r2SCAN gives lanthanum cobalt germanide (LaCoGe$_3$) (I4mm, #107) a states at the Fermi level of 0.35 per eV per atom.
r2SCAN predicts that TiWMnFe (F-43m) has a states at the Fermi level of 0.59 per eV per atom.
r2SCAN gives Ba3MgSn (P21/c) a states at the Fermi level of 0.59 per eV per atom.
r²SCAN+rVV10 predicts that Sr$_2$C$_2$At (C2/c, #15) has a states at the Fermi level of 0.52 per eV per atom.